Sm3MnPO3Te [P4/nmm, tetragonal]
functional: r²SCAN
remark: 4f levels left out
computed band gap: 0.8 eV

NaCuFe2S4 [Pc, monoclinic]
functional: r²SCAN
E_form: -0.7 eV atom⁻¹

enargite-type copper thiophosphate
functional: r²SCAN
density: 4.24 g/cc
formation energy with respect to competing phases: -77 meV per atom
cohesion energy: 3.73 eV atom⁻¹

Sr2CaAs2 [Cmc21]
functional: the RPA on formation and cohesion (on PBEsol's orbitals)
E_coh (RPA): 3.28 eV atom⁻¹

lead(II) oxide [P-1, triclinic]
functional: r2SCAN+rVV10
density: 8.70 g/cc
cohesion energy: 4.14 eV atom⁻¹
measured: PbO (litharge, P4/nmm): density = 9.334 g/cm³ (300 K, X-ray cell volume); PbO (phase not stated): cohesive energy = 661.5 kJ/mol (standard enthalpy of atomisation at 298 K)

YNi2Be3 [P6/mmm]
functional: r²SCAN
computed band gap: 0.0 eV

Li3Ni2Ga3 [Pn-3m, cubic]
functional: r²SCAN
volume: 12 Å³ per atom

Li2NiW2O8 [P-1, triclinic]
functional: PBE
E_form: -2.0 eV atom⁻¹